Calculations on a (1 1 0)-oriented RuTi3 surface (Fm-3m) (4.4 Å film) with r2SCAN yield an average nearest-neighbor distance of 2.543 angstrom, a separation of the film's two opposite outermost atomic planes of 2.727 angstrom and a separation of the closest pair of atoms of 2.454 angstrom.